MgGa2Si2 in #139 | MACE-MPA-0 (machine-learned potential) | minimum optical phonon frequency ω_min at the Γ point (imaginary modes negative): -77.26 cm-1
CaY2SnO6 in #146, biaxial ε_∥ = +3%, (10-10) plane | PBEsol | minimum optical phonon frequency ω_min at the Γ point (imaginary modes negative): 137.5 cm-1
Sc2In2O in #166 | PBEsol | minimum optical phonon frequency ω_min at the Γ point (imaginary modes negative): 51.73 cm-1 | phonon-limited basal-plane resistivity at 300 K: 12.98 μΩ·cm | e-ph resistivity at 300 K (I ∥ c): 47.85 μΩ·cm | λ_e-ph: 0.389 | electron mean free path (EMFP) at 300 K: 8.678 nm
ScY3Ga2N6 in #156 | PBEsol | minimum optical phonon frequency ω_min at the Γ point (imaginary modes negative): 56.20 cm-1
CoPt2Si6 in #164 | PET-OMat-S (machine-learned potential) | minimum optical phonon frequency ω_min at the Γ point (imaginary modes negative): 36.26 cm-1
3R-WS2 in #160, +2.4% shear deformation between [11-20] and [1-100] | r2SCAN+D3(BJ) | minimum optical phonon frequency ω_min at the Γ point (imaginary modes negative): 297.8 cm-1
Ga2AlBP4 in #111 | PET-OMat-S (machine-learned potential) | minimum optical phonon frequency ω_min at the Γ point (imaginary modes negative): 108.4 cm-1
NaAg3ZrS4 in #215 | HSE06 | minimum optical phonon frequency ω_min at the Γ point (imaginary modes negative): 41.32 cm-1
Be3ZnSe4 in P-43m | PET-OMat-S (machine-learned potential) | minimum optical phonon frequency ω_min at the Γ point (imaginary modes negative): 99.63 cm-1
Bi2GeS in #122, same cell size and shape as Tl2GeS | PET-MAD-S 1.6 (machine-learned potential) | minimum optical phonon frequency ω_min at the Γ point (imaginary modes negative): -146.0 cm-1
CaMg2AsBi in P3m1 | r²SCAN | minimum optical phonon frequency ω_min at the Γ point (imaginary modes negative): 83.95 cm-1 | κ_l,avg (300 K): 3.489 W/(m·K) | lattice thermal conductivity κ_⊥ (normal to c) at 300 K: 3.591 W/(m·K) | lattice thermal conductivity in the c direction at 300 K: 3.285 W/(m·K) | κ_l,avg (300 K, no isotope scattering): 3.509 W/(m·K)
WTiRuNi in #47 | HSE06 | minimum optical phonon frequency ω_min at the Γ point (imaginary modes negative): 113.4 cm-1